Calculated properties

[NbO(C2O4)(OH)(H2O)2] dissolved in water, octahedral, singlet, ligand bound by 2 carboxyl O; ligand, in any protonation state: oxalate
functional: B3LYP-D4/C-PCM with 12 explicit outer waters
average Nb–O(carboxyl) bond length: 2.108 Å
average Nb–O(oxo) bond length: 1.736 Å
average niobium–hydroxide bond distance: 1.902 Å
mean Nb–O(H2O) bond length: 2.210 Å
number of solute–outer water hydrogen bonds with the solute as donor: 5
total number of HBs accepted from the outer solvating waters: 4